{"formula": "orthorhombic Pt4In", "sg": "Imma", "case": "(0 0 1) face, 6.9 Å thick layer", "xc": "r²SCAN+D3(BJ)-ATM+SOC", "remark": "doubtful: it includes the strain energy of another functional's geometry", "surface energy [J/m²]": 1.97}
{"formula": "hexagonal ZrTiAs2", "sg": "P6_3mc", "xc": "PET-MAD-S 1.6 (machine-learned potential)", "volume [Å³ per atom]": 18.9}
{"formula": "tetragonal Sc2FeAg", "sg": "P4/mmm", "case": "(1 1 0) face, 6.6 Å thick layer", "xc": "WC", "remark": "doubtful", "work function [eV]": 3.39}
{"formula": "tetragonal BeCd4S5", "sg": "I-4", "xc": "DFT-r2SCAN", "mean electron mass [electron masses]": 0.19}